{"formula": "Y5Ir3", "sg": "P63/mcm", "xc": "DFT (r2SCAN)", "volume [Å³/atom]": 23.4}